compound & symmetry & system & method & remark & result \\
\hline
RuIn2 & Fm-3m, cubic & (3 3 1) face & r2SCAN & - & work function 4.29 eV \\
Hf4GaP & P4/mcc & (201) surface & r2SCAN+rVV10 & - & surface energy 2.50 J/m² \\
Nb21S8 & I4/m, tetragonal & - & r2SCAN & - & elongation of the equilibrium shape 1.15; flatness of the equilibrium shape 1; share of the equilibrium shape on its main form of face 20 %; mean surface energy of the equilibrium shape 1.821 J/m²; formation energy of a 5 nm particle -0.434 eV per atom; sphericity of the equilibrium shape 0.96 \\
TiV2C2 & Immm, orthorhombic & Be interstitial defect (Be_i) & r2SCAN & - & binding energy of one added Be atom -1.45 eV; volume that one added Be atom takes up 4.9 Å³; change of the cell's net moment with one Be atom added 0.00 μB \\
HfZrIr & Fmmm, orthorhombic & (1 1 1) face & r2SCAN & on (111), O next to Zr, H to Ir and Zr & barrier to splitting adsorbed H2O in r2SCAN 0.17 eV; transition-state energy for splitting H2O in r2SCAN -0.937 eV \\
Sr4SnN4 & P-1, triclinic & (1 1 0) face & r2SCAN+rVV10 & - & surface energy 1.01 J/m² \\
Mg3ZnS4 & Pmn21, orthorhombic & - & r2SCAN & - & formation energy -1.48 eV per atom \\
Ca3Au3In & Pnma, orthorhombic & - & r2SCAN+rVV10 & - & density 8.18 g/cm³; energy above competing phases -7 meV/atom; cohesive energy 3.75 eV/atom; states at Fermi level 0.44 per eV per atom \\
Sr16GaRh7Ta8O48 & I4/m & - & r2SCANh & - & calculated band gap with spin-orbit coupling 2.58 eV; density 7.38 g/cm³; energy above competing phases 0 meV/atom \\
Sc3CoIn2 & P4/mmm, tetragonal & neutral missing Sc atom (v_Sc) & r2SCAN & - & change of the net moment by a vacancy -1.69 μB \\
HfZrO4 & P21/c & interstitial Li & r2SCAN & may include the filling of a band & binding energy of one added Li atom -0.57 eV; voltage for one added Li atom -0.57 V \\
La2ZrSe5 & Pnma, orthorhombic & - & r2SCAN & - & shear modulus 32 GPa; Young's modulus 84 GPa \\